DFT results

pristine W(110), tetrakis(dimethylamido)hafnium adsorbed on a full inhibitor layer of isopropanol (bound by iPrOH → C3H7O* + ½ H2; 4.0 per nm²), A = 1.48 nm², P = 10 Pa | transition-state theory on r2SCAN+rVV10 (remark: not checked against measurements; with estimated vibrations) | log10 of the fractional coverage of physisorbed or chemisorbed intact molecules in equilibrium with the gas at 250 °C, not counting reactions -9.0
methylated amorphous SiO2 (a model of SiOCH), with 2.8 Si-CH3 and 1.4 OH per nm², tricarbonyl(trimethylenemethane)ruthenium adsorbed on a full inhibitor layer of octylphosphonic acid (bound by OctPO3H2 + OH* → PC8H18O3* + H2O; 0.7 per nm²), 1.45 nm² cell, gas at 10 Pa | transition-state theory on HSE06-D3(BJ)//r2SCAN+rVV10 (remark: not checked against measurements; one patch of a glass that a learned potential made; the slab may have a lower form; with estimated vibrations) | log10 of the fractional coverage of physisorbed or chemisorbed intact molecules in equilibrium with the gas at 250 °C, not counting reactions -7.5
pristine Ru(0001), dicarbonyl(cyclopentadienyl)cobalt adsorbed on a full inhibitor layer of aniline (bound by aniline → C6H6N* + ½ H2; 1.9 per nm²), A = 1.57 nm², P = 10 Pa | transition-state theory on optB88-vdW//r2SCAN+rVV10 (remark: not checked against measurements; with estimated vibrations) | log10 of the fractional coverage of physisorbed or chemisorbed intact molecules in equilibrium with the gas at 250 °C, not counting reactions 0.0
pristine (100) surface of TiN, tetrakis(dimethylamido)molybdenum adsorbed, A = 1.16 nm², P = 10 Pa | transition-state theory on rev-vdW-DF2//r2SCAN+rVV10 (remark: not checked against measurements; crowded by its periodic images) | log10 of the fractional coverage of physisorbed or chemisorbed intact molecules in equilibrium with the gas at 250 °C, not counting reactions 0.0
amorphous Al2O3 surface with an OH density of 7.2 nm⁻², WCl5 adsorbed on a full inhibitor layer of bis(dimethylamino)dimethylsilane (bound by SiMe2(NMe2)2 + H* → SiC4H12N* + C2H7N; 1.8 per nm²), less one molecule per cell,, A = 1.11 nm², P = 10 Pa | transition-state theory on HSE06-D3(BJ)//r2SCAN+rVV10 (remark: not checked against measurements; one patch of a glass that a learned potential made; the slab has a lower form; with estimated vibrations) | log10 of the fractional coverage of physisorbed or chemisorbed intact molecules in equilibrium with the gas at 400 °C, not counting reactions -0.1
bare Mo(110), Mo(CO)6 adsorbed on a full inhibitor layer of trimethoxy(phenyl)silane (bound by SiPh(OMe)3 → SiC9H13O3* + ½ H2; 1.3 per nm²), less one molecule per cell,, 1.54 nm² cell, gas at 10 Pa | transition-state theory on rev-vdW-DF2//r2SCAN+rVV10 (remark: not checked against measurements; the adsorbed molecule has taken so much charge that it has all but reacted; with estimated vibrations) | log10 of the fractional coverage of physisorbed or chemisorbed intact molecules in equilibrium with the gas at 250 °C, not counting reactions 0.0
pristine Cu(111), bis(ethylcyclopentadienyl)ruthenium adsorbed on a full inhibitor layer of iodoethane (bound by EtI → C2H5* + I*; 2.7 per nm²), A = 1.48 nm², P = 10 Pa | transition-state theory on r2SCAN+rVV10 (remark: not checked against measurements; with estimated vibrations) | log10 of the fractional coverage of physisorbed or chemisorbed intact molecules in equilibrium with the gas at 250 °C, not counting reactions -8.2
amorphous HfO2 surface with an OH density of 6.7 nm⁻², tricarbonyl(trimethylenemethane)ruthenium adsorbed on a full inhibitor layer of butylphosphonic acid (bound by BuPO3H2 + OH* → PC4H10O3* + H2O; 3.3 per nm²), A = 1.19 nm², P = 10 Pa | transition-state theory on HSE06-D3(BJ)//r2SCAN+rVV10 (remark: not checked against measurements; one patch of a glass that a learned potential made; with estimated vibrations) | log10 of the fractional coverage of physisorbed or chemisorbed intact molecules in equilibrium with the gas at 250 °C, not counting reactions -8.6
β-Si3N4(0001) surface terminated with 6.0 OH nm⁻² and 6.0 NH nm⁻², HfCl4 adsorbed on a full inhibitor layer of bis(dimethylamino)dimethylsilane (bound by SiMe2(NMe2)2 + H* → SiC4H12N* + C2H7N; 2.0 per nm²), A = 1.50 nm², P = 10 Pa | transition-state theory on HSE06-D3(BJ)//r2SCAN+rVV10 (remark: not checked against measurements; the slab has a lower form; with estimated vibrations) | log10 of the fractional coverage of physisorbed or chemisorbed intact molecules in equilibrium with the gas at 250 °C, not counting reactions -5.7
AlN(0001) with every outermost Al atom capped, 75% by NH2 and 25% by NH3, tetrakis(dimethylamido)hafnium adsorbed, A = 1.00 nm², P = 10 Pa | transition-state theory on optB88-vdW//r2SCAN+rVV10 (remark: not checked against measurements; the polar slab has an unscreened field) | log10 of the fractional coverage of physisorbed or chemisorbed intact molecules in equilibrium with the gas at 250 °C, not counting reactions -7.4
pristine (110) surface of NiAl, bis(cyclopentadienyl)ruthenium adsorbed, A = 0.92 nm², P = 10 Pa | transition-state theory on optB88-vdW//r2SCAN+rVV10 (remark: not checked against measurements) | log10 of the fractional coverage of physisorbed or chemisorbed intact molecules in equilibrium with the gas at 250 °C, not counting reactions -5.9
bare cubic TaN(100), distorted, Mo(CO)6 adsorbed, A = 1.54 nm², P = 10 Pa | transition-state theory on optB88-vdW//r2SCAN+rVV10 (remark: not checked against measurements; a structure isn't fully relaxed; its electronic state is in doubt; the ideal slab's distortion is peculiar to this cell) | log10 of the fractional coverage of physisorbed or chemisorbed intact molecules in equilibrium with the gas at 250 °C, not counting reactions 0.0
Cu2O(100) with 5.6 bridging OH per nm² (a model of copper's native oxide), MoCl5 adsorbed on a full inhibitor layer of acetic acid (bound by AcOH + OH* → C2H3O2* + H2O; 5.6 per nm²), 1.43 nm² cell, gas at 10 Pa | transition-state theory on optB88-vdW//r2SCAN+rVV10 (remark: not checked against measurements; its electronic state is in doubt; with estimated vibrations) | log10 of the fractional coverage of physisorbed or chemisorbed intact molecules in equilibrium with the gas at 400 °C, not counting reactions -6.1
amorphous Ta2O5 with 4.7 OH per nm², tricarbonyl(trimethylenemethane)ruthenium adsorbed on a full inhibitor layer of ethanol (bound by EtOH + OH* → C2H5O* + H2O; 4.7 per nm²), 1.27 nm² cell, gas at 10 Pa | transition-state theory on HSE06-D3(BJ)//r2SCAN+rVV10 (remark: not checked against measurements; one patch of a glass that a learned potential made; the slab has a lower form; with estimated vibrations) | log10 of the fractional coverage of physisorbed or chemisorbed intact molecules in equilibrium with the gas at 250 °C, not counting reactions -9.2